With LAK, we obtain for Pb3Ti2SnO9 (lead titanium tin oxide) in Pm a calculated smallest direct gap of 2.659 eV.